{"compound": "Cd2Zn2S3Se", "space_group": "Cmm2, No. 35", "system": "uniaxial strain ε = +3.6% along [010]", "method": "DFT (PBEsol)", "energy relative to the unstrained structure [meV atom⁻¹]": 5.701, "longitudinal stress in uniaxial tension (+) or compression (−) [GPa]": 2.238}